DFT results

octafluorocyclobutane adsorbed on fluorinated bixbyite Y2O3(111), with 3.1 bridging F per nm² (not dissociated, surface concentration 0.52E14 cm-2) was studied in ωB97M-V//r²SCAN+rVV10 (remark: not checked against measurements), where its electronic adsorption energy ΔE_ads, exothermic negative equals -0.64 eV.
SiH3N(CH3)2 adsorbed on the silicon-terminated (112) face of tetragonal WSi2 already covered with 6.4 bromine atoms per square nanometer (1.24 nm² of surface per periodic cell) was studied in rev-vdW-DF2 (remark: this method missed its lab check on clean surfaces; the surface itself rearranges; the layer has a lower arrangement that the search missed), where its adsorbate binding energy (negative = attractive) equals -0.42 eV.
Within r²SCAN+rVV10//rev-vdW-DF2, Mo(N(CH3)2)4 adsorbed on Si-terminated tetragonal MoSi2(112) (remark: the same calculation in rev-vdW-DF2 missed its lab check; some starts fell apart, so it may be short-lived) is found to have an adsorbate binding energy (negative = attractive) of -3.42 eV and a formation energy relative to Mo(s), CH4(g), NH3(g) and H2(g) of 6.82 eV.
Within rev-vdW-DF2, CoCl2 adsorbed on Si-terminated CoSi2(111) precovered with 10.8 H per nm² (1.12 nm² of surface per periodic cell) (remark: this method missed its lab check on clean surfaces) is found to have an adsorbate binding energy (negative = attractive) of -3.53 eV and a ΔE_ads relative to the clean surface (positive = weaker adsorption) of 0.03 eV.
CH4 adsorbed on a free monolayer of MoSe2 (coverage 0.66 per nm², intact) was studied in ωB97M-V//r²SCAN+rVV10 (remark: not checked against measurements), where its electronic adsorption energy ΔE_ads, exothermic negative equals -0.14 eV.
C2H4 adsorbed on GaN(0001) with NH2 on 3/4 of the top Ga atoms and NH3 on the remaining 1/4 (not dissociated, surface concentration 0.95E14 cm-2) was studied in rev-vdW-DF2//r²SCAN+rVV10 (remark: not checked against measurements; the slab has an unscreened polarization field), where its electronic adsorption energy ΔE_ads, exothermic negative equals -0.20 eV.
Sc(acac)3 adsorbed on Al/Sc-terminated Al3Sc(111) precovered with 15.3 Al per nm² (2.03 nm² cell, acac: acetylacetonate) was studied in rev-vdW-DF2 (remark: this method missed its lab check on clean surfaces; the surface itself rearranges; an adsorbed state may be short-lived), where its adsorbate binding energy (negative = attractive) equals -2.09 eV.
Within RPBE//rev-vdW-DF2, H2O2 adsorbed on Mo(110) precovered with 2.3 (EtCp) per nm² (1.75 nm² cell) (remark: the same calculation in rev-vdW-DF2 missed its lab check on clean surfaces; an adsorbed state may be short-lived) is found to have an adsorbate binding energy (negative = attractive) of 0.06 eV.
SiMe3(NMe2) adsorbed on bare β-Si3N4(10-10) (not dissociated, surface concentration 0.76E14 cm-2) was studied in ωB97M-V//r²SCAN+rVV10 (remark: not checked against measurements; a bond of the surface opens), where its electronic adsorption energy ΔE_ads, exothermic negative equals -3.25 eV.
CH4 adsorbed on Ni-terminated δ-Ni2Si(100) (axes b < a < c) precovered with 7.6 CH3 per nm² (1.05 nm² of surface per periodic cell) was studied in rev-vdW-DF2 (remark: this method missed its lab check on clean surfaces; the search may have missed a lower arrangement of the layer), where its adsorbate binding energy (negative = attractive) equals -0.13 eV and its ΔE_ads relative to the clean surface (positive = weaker adsorption) equals 0.13 eV.
Within optB88-vdW//rev-vdW-DF2, CH3C(O)CHCCH2 on Si-terminated IrSi(011) (cell axes b < a < c) pre-covered with 15.3 Si/nm² (1.57 nm² of surface per periodic cell) (remark: the same calculation in rev-vdW-DF2 missed its lab check on clean surfaces; the surface itself rearranges; the layer is metastable) is found to have an adsorbate binding energy (negative = attractive) of -3.43 eV and a ΔE_ads relative to the clean surface (positive = weaker adsorption) of -0.58 eV.
Pt(MeCp)Me3 adsorbed on hydroxylated β-Ga2O3(010), with 5.8 terminal OH and 5.8 bridging OH per nm² (not dissociated, surface concentration 0.73E14 cm-2) was studied in RPBE-D3//r²SCAN+rVV10 (remark: not checked against measurements), where its electronic adsorption energy ΔE_ads, exothermic negative equals -0.84 eV.
Al(N(CH3)2)3 adsorbed on Al/Ni-terminated NiAl(110) precovered with 12.2 Al per nm² (1.64 nm² of surface per periodic cell) was studied in RPBE//rev-vdW-DF2 (remark: the same calculation in rev-vdW-DF2 missed its lab check on clean surfaces), where its adsorbate binding energy (negative = attractive) equals -0.65 eV and its ΔE_ads relative to the clean surface (positive = weaker adsorption) equals 0.10 eV.
Within RPBE-D3//r²SCAN+rVV10, CF2 on the clean C(100) (2×1) surface, dimers symmetric (not dissociated, surface concentration 0.99E14 cm-2) (remark: the same calculation in r2SCAN+rVV10 missed its lab check) is found to have an electronic adsorption energy ΔE_ads, exothermic negative of -3.23 eV.
Within RPBE//rev-vdW-DF2, CH3 on Co/Si-terminated CoSi(100) with 3.2 Me-amd nm⁻² preadsorbed (1.56 nm² cell, Me-amd: N,N'-dimethylacetamidinate) (remark: the same calculation in rev-vdW-DF2 missed its lab check on clean surfaces; the layer has a lower arrangement that the search missed) is found to have an adsorbate binding energy (negative = attractive) of -1.20 eV.
IrCl3* on B-precovered Ir(111), 21.3 B nm⁻² (1.03 nm² of surface per periodic cell) was studied in RPBE//rev-vdW-DF2 (remark: the same calculation in rev-vdW-DF2 missed its lab check on clean surfaces; the surface itself rearranges; it may split as it lands; the search may have missed a lower arrangement of the layer), where its adsorbate binding energy (negative = attractive) equals -3.94 eV.
Within RPBE-D3//r²SCAN+rVV10, HBr adsorbed on bare amorphous Al2O3 (coverage 0.90 per nm², intact) (remark: not checked against measurements; one small patch, and a learned potential made the glass; at best metastable, as a reacted form is lower in r2SCAN+rVV10) is found to have an electronic adsorption energy ΔE_ads, exothermic negative of -0.52 eV.
SiH2I2 on Ni/Si-terminated NiSi(111) in the presence of preadsorbed iodine (5.2 × 10¹⁴ atoms/cm²) (1.16 nm² of surface per periodic cell) was studied in optB88-vdW//rev-vdW-DF2 (remark: the same calculation in rev-vdW-DF2 missed its lab check on clean surfaces; it may split as it lands), where its adsorbate binding energy (negative = attractive) equals -0.55 eV.
Within RPBE//rev-vdW-DF2, SiH4 adsorbed on Ru/Si-terminated CsCl-type RuSi(110) precovered with 14.4 F per nm² (0.97 nm² cell) (remark: the same calculation in rev-vdW-DF2 missed its lab check on clean surfaces; the surface itself rearranges; an adsorbed state may be short-lived; only a state on top of the layer, and a chemisorbed one may have been missed; it may split as it lands; the layer has a lower arrangement that the search missed; may include a further rebuilding of the surface; the layer is metastable) is found to have an adsorbate binding energy (negative = attractive) of 0.07 eV.
Si2Cl6 adsorbed on bare GaAs(110) (coverage 0.74 per nm², intact) was studied in ωB97M-V//r²SCAN+rVV10 (remark: the same calculation in r2SCAN+rVV10 missed its lab check; at best metastable, as a reacted form is lower in r2SCAN+rVV10), where its electronic adsorption energy ΔE_ads, exothermic negative equals -0.79 eV.
Within r²SCAN+rVV10, SiH2(NEt2)2 adsorbed on hydroxylated bixbyite In2O3(111), with 3.4 bridging OH per nm² (not dissociated, surface concentration 0.56E14 cm-2) (remark: not checked against measurements; at best metastable, as a reacted form is lower in r2SCAN+rVV10; a bond of the surface opens) is found to have an electronic adsorption energy ΔE_ads, exothermic negative of -1.71 eV.
Within ωB97M-V//r²SCAN+rVV10, Ti(OiPr)4 adsorbed on bare wurtzite ZnO(10-10) (coverage 0.54 per nm², intact) (remark: not checked against measurements) is found to have an electronic adsorption energy ΔE_ads, exothermic negative of -3.77 eV.
Within RPBE//rev-vdW-DF2, MoBr3 adsorbate on Mo5Si3(110), Si-terminated (remark: the same calculation in rev-vdW-DF2 missed its lab check) is found to have an adsorbate binding energy (negative = attractive) of -3.49 eV and a formation energy E_f with respect to solid molybdenum and gaseous HBr and H2 of -3.14 eV.
Within HSE06-D3//r²SCAN+rVV10, adsorbed N2H4 on a fluorinated monoclinic ZrO2 (-111) surface carrying 18.0 F atoms per nm² (not dissociated, surface concentration 0.75E14 cm-2) (remark: not checked against measurements; the surface is metastable, as it has a lower form; a bond of the surface opens) is found to have an electronic adsorption energy ΔE_ads, exothermic negative of -1.49 eV.